Simulation summary

At the ωB97M-V//ωB97X-D3(BJ) level, the exit-channel complex of the gas-phase MoO<sub>2</sub>I<sub>2</sub> + Al(C<sub>2</sub>H<sub>5</sub>)<sub>3</sub> → MoO<sub>2</sub>(C<sub>2</sub>H<sub>5</sub>)I + Al(C<sub>2</sub>H<sub>5</sub>)<sub>2</sub>I ligand exchange (singlet) (remark: not checked against measurements) shows an enthalpy relative to the separated reactants at 298 K of -159.7 kJ/mol. At the PW6B95-D3(BJ)//ωB97X-D3(BJ) level, the gas-phase RhCl₃ + SiH(CH₃)₃ ligand-exchange product complex before dissociation into RhHCl₂ and SiCl(CH₃)₃ (singlet) (remark: not checked against measurements; a ground state's spin is unsure) shows an enthalpy relative to the separated reactants at 298 K of -197.2 kJ/mol. At the PW6B95-D3(BJ)//ωB97X-D3(BJ) level, the precursor complex in the gas-phase ligand metathesis of SnH<sub>3</sub>Cl with BH<sub>3</sub> giving SnH<sub>4</sub> and BH<sub>2</sub>Cl (singlet) (remark: not checked against measurements) shows an enthalpy relative to the separated reactants at 298 K of -68.6 kJ/mol. At the ωB97M-V//ωB97X-D3(BJ) level, the exit-channel complex of the gas-phase RuOF<sub>4</sub> + TiCl<sub>4</sub> → RuOClF<sub>3</sub> + TiCl<sub>3</sub>F ligand exchange (singlet) (remark: not checked against measurements) shows an enthalpy relative to the separated reactants at 298 K of -74.5 kJ/mol. At the PW6B95-D3(BJ)//ωB97X-D3(BJ) level, an intermediate of the gas-phase ligand exchange Co(acac)2 + SiH2I2 → Co(acac)I + SiH2IOC(CH3)(CHC(CH3)(O)) (quartet, with both the old and the new bonds; acac: acetylacetonate) (remark: not checked against measurements) shows an enthalpy relative to the separated reactants at 298 K of -1.7 kJ/mol. At the ωB97M-V//ωB97X-D3(BJ) level, the exit-channel complex of the gas-phase MoO<sub>2</sub>(CH<sub>3</sub>)Br + Al(CH<sub>3</sub>)<sub>3</sub> → MoO<sub>2</sub>(CH<sub>3</sub>)<sub>2</sub> + Al(CH<sub>3</sub>)<sub>2</sub>Br ligand exchange (singlet) (remark: not checked against measurements) shows an enthalpy relative to the separated reactants at 298 K of -154.0 kJ/mol. According to r2SCAN-D4//ωB97X-D3(BJ), the product complex of the gas-phase ligand exchange TaH(CH3O)4 + SiH4 → TaH2(CH3O)3 + SiH3OCH3 (singlet) (remark: not checked against measurements) has an enthalpy relative to the separated reactants at 298 K of 15.6 kJ/mol. According to ωB97M-V//ωB97X-D3(BJ), the gas-phase RhCl₃ + Si₂Cl₆ silylation product complex before separation into Rh(SiCl₃)Cl₂ and SiCl₄ (singlet) (remark: not checked against measurements; a ground state's spin is unsure) has an enthalpy relative to the separated reactants at 298 K of -265.7 kJ/mol.